Computed values

Calculations on CdHg2SnTe4 (space group I-4) with DFT-PBEsol yield a heat of formation of -0.12 eV/atom.
With PET-OMat-S (machine-learned potential), we obtain for Ta7Mo (space group Cmmm) (-0.8% biaxial strain in the (010) plane) a lowest Γ-point phonon frequency excluding acoustic modes (imaginary reported as negative) of 87.55 cm⁻¹.